Calculated properties

Task: estimate the DFT-LDA result for Sc3NO3 (P21/m) (remark: doubtful).
Answer: electron effective mass 0.42 electron masses

Q: What does r²SCAN give for Na5HCl4 (C2/m)?
A: The electron effective mass is 0.68 electron masses.